First-principles data

Ti3MnFe4Co4Si4 in Fm-3m | DFT-r2SCAN | largest local moment: 2.98 μ_B | saturation magnetisation μ_0M_s: 0.45 T | absolute spin polarisation at the Fermi level: 100 % | min(E$_{non}$-FM) − E$_{FM}$: 19 meV per magnetic atom
Cr2MoO6 in Pbcn | r2SCAN+U | heat of formation: -2.12 eV per atom